DFT results

HSE06 predicts that a phosphorus-for-tellurium substitution (PTe) (next to 1 Al) in AlLaTe$_2$ (Pm) (1 in 12) has a ΔE$_{sub}$ of 1.01 eV.
MACE-MPA-0 (machine-learned potential) predicts that Co$_2$CuFeGe$_8$La$_4$ (Cm) has an E$_f$ of -0.66 eV/atom.